[hybrid DFT (HSE06)] ZrV2N (Cmmm): V/N = 13 Å^3/atom
[MS0] Sc2SSe2 (Immm): CBM effective mass = 0.50 m_e